Computed values

At the DFT (r2SCAN) level, Ti3CN2 [C2/m, no. 12] (Immm ordering) shows an average DOS within approximately ±0.4 eV of the Fermi level of 0.343 states/eV per atom and an energy relative to the C2/c ordering of 1.563 meV/atom.
According to DFT (PBE), FePt2Ni9 [P4/mmm, no. 123] has an average DOS within approximately ±0.4 eV of the Fermi level of 1.212 states/eV per atom, a DOS spin polarization near EF of -54.45 % and a highest spin moment of any atom of 2.809 Bohr magnetons.
At the DFT (PBE) level, Mg3Ru2 [P4_132, no. 213] (-0.5% equibiaxial strain in (001)) shows an average DOS within approximately ±0.4 eV of the Fermi level of 0.524 states/eV per atom, a ΔE vs. the undeformed cell of 0.473 meV/atom and an avg. in-plane stress (+ = tension) of -0.816 GPa.
According to DFT (r2SCAN), iron (Fe) [I4/mmm, no. 139] (uniaxial strain ε = +0.8% along [100]) has an average DOS within approximately ±0.4 eV of the Fermi level of 1.125 states/eV per atom, a highest spin moment of any atom of 2.523 Bohr magnetons, a ΔE vs. the undeformed cell of 0.680 meV/atom and a uniaxial stress (tension positive) of 3.203 GPa. Measurements on unstrained Fe (γ, Fm-3m) find an ordered moment of 0.7 μB (for Fe, neutron diffraction).